First-principles data

- trirutile zinc antimonate, temp. 600 K: r2SCAN meta-GGA phonon frequency below which 50% of the heat is carried 82 cm⁻¹, phonon frequency below which 90% of the heat is carried 208 cm⁻¹
- GaPtCa2O6 in P21/c, temp. 600 K: r2SCAN meta-GGA phonon frequency below which 50% of the heat is carried 76 cm⁻¹, phonon frequency below which 90% of the heat is carried 180 cm⁻¹
- GaAlP2 in I-42d, at 600 K: r2SCAN meta-GGA phonon frequency below which 50% of the heat is carried 50 cm⁻¹, phonon frequency below which 90% of the heat is carried 140 cm⁻¹
- Yb2Sn2O7 in Fd-3m, at 600 K: r2SCAN meta-GGA phonon frequency below which 50% of the heat is carried 48 cm⁻¹, phonon frequency below which 90% of the heat is carried 241 cm⁻¹
- monoclinic HfO2 in P21/c, at 600 K: r2SCAN meta-GGA phonon frequency below which 50% of the heat is carried 81 cm⁻¹, phonon frequency below which 90% of the heat is carried 357 cm⁻¹
- Al4CoZnO8 in F-43m, temp. 300 K: r²SCAN+U phonon frequency below which 50% of the heat is carried 103 cm⁻¹, phonon frequency below which 90% of the heat is carried 303 cm⁻¹
- AlZnON in Pmc21, temp. 300 K: r2SCAN meta-GGA phonon frequency below which 50% of the heat is carried 72 cm⁻¹, phonon frequency below which 90% of the heat is carried 246 cm⁻¹
- SrB2C2 in I4/mcm, temp. 300 K: r2SCAN meta-GGA phonon frequency below which 50% of the heat is carried 224 cm⁻¹, phonon frequency below which 90% of the heat is carried 623 cm⁻¹
- Ba2GeTe2S2 in P21/m, at 600 K: r²SCAN+rVV10 phonon frequency below which 50% of the heat is carried 27 cm⁻¹, phonon frequency below which 90% of the heat is carried 69 cm⁻¹
- Al4Zr3C6 in R-3m, temp. 600 K: r2SCAN meta-GGA phonon frequency below which 50% of the heat is carried 158 cm⁻¹, phonon frequency below which 90% of the heat is carried 366 cm⁻¹
- ZGP (ZnGeP2) in P-4m2, temp. 600 K: r2SCAN meta-GGA phonon frequency below which 50% of the heat is carried 65 cm⁻¹, phonon frequency below which 90% of the heat is carried 115 cm⁻¹
- PtCaTeO6 in P312, temp. 300 K: r2SCAN meta-GGA phonon frequency below which 50% of the heat is carried 85 cm⁻¹, phonon frequency below which 90% of the heat is carried 163 cm⁻¹
- Sc4Te5Se in C2/m, temp. 600 K: r²SCAN+rVV10 phonon frequency below which 50% of the heat is carried 40 cm⁻¹, phonon frequency below which 90% of the heat is carried 102 cm⁻¹
- Sr2BaAs4 in Fdd2, temp. 300 K: r²SCAN+rVV10 phonon frequency below which 50% of the heat is carried 32 cm⁻¹, phonon frequency below which 90% of the heat is carried 79 cm⁻¹
- CrAuS4 in P2/m, temp. 300 K: r2SCAN meta-GGA phonon frequency below which 50% of the heat is carried 73 cm⁻¹, phonon frequency below which 90% of the heat is carried 148 cm⁻¹
- barium nickel pyrophosphate (BaNiP2O7) in P-1, temp. 600 K: r²SCAN+U phonon frequency below which 50% of the heat is carried 52 cm⁻¹, phonon frequency below which 90% of the heat is carried 303 cm⁻¹